According to DFT-PBEsol, the band of the O-H stretch of weakly hydrogen-bonded OH bonded to Si (the lower in wavenumber of 2 such; 3 modes per cell) at the reacting site before the step O-SiMe3* + Al2Me6 → O-Al2Me5* + SiMe4 (earlier: SiMe3(NMe2) binds at O-H and loses NMe2 as HNMe2) on α-cristobalite SiO<sub>2</sub>(101) slab bearing 4.9 single silanols (≡Si-OH) per square nanometer of surface (1.6 nm² surface cell) (remark: not checked against measurements; rough, from few k-points) has a sum of the two in-plane components of the infrared intensity per cell of 1600 km/mol.

At the r²SCAN+rVV10 level, the band of the bend of OH bonded to three Hf (mixed with the antisymmetric Mo-O stretch of O bonded to Hf and Mo; motion of the slab's own bonds; the lower in wavenumber of 2 such; one mode per cell) at the reacting site after the step O-H* + O-MoO2Cl* → (O)2MoO2* + HCl (earlier: MoO2Cl2 binds at O-H and loses Cl as HCl) on HfO<sub>2</sub>(-111) (monoclinic, hydroxylated, terminal OH 2.3/nm², bridging OH 2.3/nm²) (1.3 nm² surface cell) (remark: not checked against measurements; other bonds also changed, which the equation doesn't show; the product may have lower forms; less sure, as it couples to atoms that were held) shows a surface-normal component of the infrared intensity per cell of 0.7 km/mol.

According to rev-vdW-DF2, the band of the umbrella of CH3 bonded to C (2 modes per cell) at the reacting site before the step O-AlMe(OiPr)* + H2O → O-Al(OH)(OiPr)* + CH4 (earlier: AlMe2(OiPr) monomer binds at O-H and loses Me as CH4) on amorphous InGaZnO4 with 6.9 OH per nm² (1.2 nm² cell) (remark: not checked against measurements; one small patch, and a learned potential made the glass) has a surface-normal component of the infrared intensity per cell of 4.7 km/mol.

At the rev-vdW-DF2 level, the band of the Ge-Si stretch of SiH2 bonded to Cl and Ge (one mode per cell) at the reacting site after the step SiH3Cl(g) → SiH2Cl* + H* (at neighbouring atoms of two dimers in one row (bare Si and bare Ge)) on bare silicon (001) surface with a 2×1 reconstruction (2.4 nm² surface cell) (remark: not checked against measurements; the product may have lower forms) shows a surface-normal component of the infrared intensity per cell of 0.1 km/mol.

According to DFT-PBEsol, the band of the bend of CH bonded to two C and Mo (mixed with the bend of CH bonded to two C and two Mo; C-C stretch of CH bonded to two C and Mo; the 4th highest in wavenumber of 6 such; one mode per cell) at the reacting site after the step aniline → NHPh* + H* (aniline dissociates at a bond to H) on pristine Mo(110) (1.1 nm² surface cell) (remark: not checked against measurements; the product may have lower forms) has a surface-normal component of the infrared intensity per cell of 0.3 km/mol.

According to DFT-PBEsol, the band of the Co-C stretch of CH bonded to two C and Co (mixed with the skeletal bend at CH bonded to two C and Co; one mode per cell) at the reacting site after the step CoCp(CO)2 → Co(C5H5)(CO)* + CO* on pristine Ru(0001) (1.0 nm² surface cell) (remark: not checked against measurements; the product may have lower forms) has a surface-normal component of the infrared intensity per cell of 0.0 km/mol.

At the r²SCAN+rVV10 level, the band of the C-H stretch of CH3 bonded to two Rh (the higher in wavenumber of 2 such; one mode per cell) at the reacting site after the step AlMe3 → AlMe2* + Me* on pristine Rh(111) (1.0 nm² surface cell) (remark: not checked against measurements; the product may have lower forms) shows a surface-normal component of the infrared intensity per cell of 3.7 km/mol.

According to DFT-PBEsol, the band of the antisymmetric Zn-F stretch of F bonded to two Zn (mixed with the antisymmetric Zn-O stretch of O bonded to four Zn; antisymmetric Zn-F stretch of F bonded to three Zn; 9 modes per cell) on fluorinated wurtzite ZnO(10-10), with 11.9 F per nm² (1.3 nm² surface cell) (remark: not checked against measurements; rough, from few k-points) has a sum of the two in-plane components of the infrared intensity per cell of 2000 km/mol.

At the DFT-PBEsol level, the band of the N-N stretch of NH2 bonded to N (one mode per cell) at the reacting site after the step N-MoF5* + N2H4 → N-MoF4(NHNH2)* + HF (earlier: MoF6 binds at N-H and loses F as HF; one surface proton had also moved) on β-Si<sub>3</sub>N<sub>4</sub>(0001) covered with NH<sub>2</sub> (6.0 nm⁻²) and NH (6.0 nm⁻²) (1.5 nm² surface cell) (remark: not checked against measurements; the product may have lower forms) shows a surface-normal component of the infrared intensity per cell of 15 km/mol.

According to DFT-PBEsol, the band of the rock of CH3 bonded to Al and Ir (the higher in wavenumber of 2 such; one mode per cell) at the reacting site before the step Cl* + AlMe2* → AlMe2Cl (earlier: AlMe2Cl monomer dissociates at its bond to Cl) on pristine Ir(111) (1.0 nm² surface cell) (remark: not checked against measurements) has a surface-normal component of the infrared intensity per cell of 0.1 km/mol.

According to r²SCAN+rVV10, the band of the O-H stretch of weakly hydrogen-bonded OH bonded to Hf and three Mg (the lower in wavenumber of 2 such; one mode per cell) at the reacting site after the step O-H* + Hf(NMe2)4 → O-Hf(NMe2)3* + HNMe2 on hydroxylated MgO(111) at a bridging-OH coverage of 13.1 per nm² (0.9 nm² surface cell) (remark: not checked against measurements; the product may have lower forms) has a surface-normal component of the infrared intensity per cell of 1.5 km/mol.

According to DFT-PBEsol, the band of the bend of NH bonded to three Al (the 3rd highest in wavenumber of 3 such; 2 modes per cell) at the reacting site after the step N-H* + N-Hf(NH2)3* → (N)2Hf(NH2)2* + NH3 (earlier: HfCl4 binds at N-H and loses Cl as HCl, then NH3 replaces the grafted group's Cl with NH2, releasing HCl (three times)) on AlN(10-10), with one NH2 on each top Al and one H on each top N (0.9 nm² cell) (remark: not checked against measurements; the product may have lower forms; rough, from few k-points) has a sum of the two in-plane components of the infrared intensity per cell of 400 km/mol.

According to rev-vdW-DF2, the band of the antisymmetric Ti-N stretch of NH bonded to three Ti (mixed with the antisymmetric Ti-N stretch of N bonded to Mo and three Ti; 13 modes per cell) at the reacting site after the step N-H* + MoO2Cl2 → N-MoO2Cl* + HCl on TiN(111) with a full layer of NH in place of the next N layer (0.9 nm² surface cell) (remark: not checked against measurements; an idealized termination; the product may have lower forms; less sure, as it couples to atoms that were held) has a surface-normal component of the infrared intensity per cell of 0.7 km/mol.

According to DFT-PBEsol, the band of the antisymmetric Si-C stretch of CH3 bonded to Si (mixed with the rock of CH3 bonded to Si; one mode per cell) at the reacting site after the step SiMe3(NMe2) → SiMe3* + NMe2* on clean germanium (100) surface with p(2×2) dimer buckling (1.3 nm² surface cell) (remark: not checked against measurements; the product may have lower forms; rough, from few k-points) has a sum of the two in-plane components of the infrared intensity per cell of 16 km/mol.